HSE06+D3 gives GdFe3(BO3)4 (space group R32) a spin contribution to the Gd magnetic moment of 6.90 μ_B and a spin contribution to the Fe magnetic moment of 4.06 μ_B.
r²SCANh predicts that half-Heusler GdPdBi has a spin contribution to the Gd magnetic moment of 7.09 μ_B.
optB86b-vdW predicts that GdIr2 (space group Fd-3m) has a spin contribution to the Gd magnetic moment of 6.97 μ_B.
DFT (LDA) gives Ba3Gd2P4S16 (space group Pbcn) a spin contribution to the Gd magnetic moment of 6.87 μ_B.